Calculations on Ge on Co's site in B20 CoSi [P213] with RPBE (remark: not checked against measurements) yield an algebraically smallest eigenvalue of Pij, the elastic dipole tensor (positive if the crystal expands) of 10.6 eV, a median of the three elastic dipole tensor eigenvalues (positive when the crystal tends to expand) of 10.6 eV and a P1 (elastic dipole principal values ordered P1 ≥ P2 ≥ P3, positive for dilatation of the crystal) of 13.9 eV.